[hybrid DFT (HSE06)] A-type dysprosium oxide, (10-11) facet, terminated by half a plane of O, with Dy beneath, from the bulk band edges (remark: 4f levels left out): conduction band minimum below the vacuum level = 1.14 eV
[r²SCAN+rVV10] AsBiN (Cm), (001) facet, N-terminated, with N beneath, from the bulk band edges: conduction band minimum below the vacuum level = 3.41 eV